First-principles data

When Pd3Cu2In2 [C2/m] is calculated with DFT (r2SCAN), the real part of the dielectric function at 633 nm is -8.3 and the imaginary part of the dielectric function at 633 nm is 9.2. We ran r2SCAN+rVV10 on BaRhPdBi2 [P2_1/m] and found that its real part of the dielectric function at 633 nm is -3.4 and its imaginary part of the dielectric function at 633 nm is 8.2. We ran DFT (r2SCAN) on Zr6Ru5Al7 [P63/mcm] and found that its real part of the dielectric function at 633 nm is -0.47 and its imaginary part of the dielectric function at 633 nm is 24. We ran DFT (r2SCAN) on ScTaPt2 [Amm2] and found that its real part of the dielectric function at 633 nm is 1.6 and its imaginary part of the dielectric function at 633 nm is 22. When CoPd3Te8 [C2/m] is calculated with r2SCAN+rVV10, the real part of the dielectric function at 633 nm is -13 and the imaginary part of the dielectric function at 633 nm is 24. When MgCu6Ga6 [Immm] is calculated with DFT (r2SCAN), the real part of the dielectric function at 633 nm is -14 and the imaginary part of the dielectric function at 633 nm is 28. When La2Ag5Zn5 [Pmmm] is calculated with DFT (r2SCAN), the real part of the dielectric function at 633 nm is -11 and the imaginary part of the dielectric function at 633 nm is 14. When LaIr2SnAs [P4/nmm] is calculated with DFT (r2SCAN), the real part of the dielectric function at 633 nm is 0.91 and the imaginary part of the dielectric function at 633 nm is 14.